Computed values

vdW-DF2 predicts that the (11-20) surface of Sr2AuN (R-3m) (3.8 Å film) has an E_vac − E_CBM of 2.6 eV.
r2SCAN meta-GGA gives a (010) slab of BaZnP (approximately 12 Å thick, indexed in the unit cell of the ordered structure) an E_vac − E_CBM of 2.5 eV.